Computed values

HISS run on Y4CSn2 [I4/mmm], (100) surface, 9.5 Å film (remark: doubtful: it includes the strain energy of another functional's geometry) finished: surface energy γ = 1.19 J/m²
r2SCAN run on KAuBr3 [C2/m], (100) surface, 21.5 Å film finished: surface energy γ = 0.16 J/m²
MS-PBEl run on Pb2CdSeTe2 [Imm2], (010) surface, 6.2 Å film (remark: doubtful: it includes the strain energy of another functional's geometry) finished: surface energy γ = 0.05 J/m²
vdW-DF-cx run on Au2SnSb [R3m], (11-20) surface, 10.3 Å film (remark: doubtful: it includes the strain energy of another functional's geometry) finished: surface energy γ = 0.66 J/m²
HSE06 run on In5N2PAs2 [R3m], (11-20) surface, 7.9 Å film (remark: doubtful: it includes the strain energy of another functional's geometry) finished: surface energy γ = 0.34 J/m²
r2SCAN+rVV10 run on Fr2NiCl6 [Fm-3m], (110) surface, 3.6 Å film finished: surface energy γ = 0.22 J/m²
MACE-MPA-0 (machine-learned potential) run on ScRuCoP2 [I-4m2], (100) surface, 7.6 Å film finished: surface energy γ = 1.60 J/m²
LDA run on Zr3ZnO [Cmcm], (110) surface, 9.7 Å film (remark: doubtful: it includes the strain energy of another functional's geometry) finished: surface energy γ = 2.31 J/m²
r2SCAN-L run on BaSiF6 (barium fluosilicate) [Fm-3m], (110) surface, 9.0 Å film (remark: doubtful: it includes the strain energy of another functional's geometry) finished: surface energy γ = 0.54 J/m²
HSE06 run on Sc5RhGa4 [P4/mmm], (110) surface, 4.7 Å film (remark: doubtful: it includes the strain energy of another functional's geometry) finished: surface energy γ = 1.34 J/m²
HSE06 run on ScMo2Al4 [I4/mmm], (101) surface, 8.2 Å film (remark: doubtful: it includes the strain energy of another functional's geometry) finished: surface energy γ = 1.90 J/m²
PET-MAD-S 1.6 (machine-learned potential) run on MgLaPdSi2 [I-4m2], (100) surface, 10.4 Å film finished: surface energy γ = 1.39 J/m²
HSE06 run on W4Mo5 [I4/mmm], (110) surface, 6.7 Å film (remark: doubtful: it includes the strain energy of another functional's geometry) finished: surface energy γ = 3.55 J/m²
LDA run on ordered Hf1.5Zr0.5CN [C2/m], (010) surface, 4.9 Å film (remark: doubtful: it includes the strain energy of another functional's geometry) finished: surface energy γ = 3.88 J/m²
vdW-DF3-opt2 run on Zr4GaSi [P4/mcc], (101) surface, 8.3 Å film (remark: doubtful: it includes the strain energy of another functional's geometry) finished: surface energy γ = 2.06 J/m²
PBEsol run on ordered Ga0.2Al0.8P0.2As0.8 [Imm2], (100) surface, 8.0 Å film finished: surface energy γ = 0.81 J/m²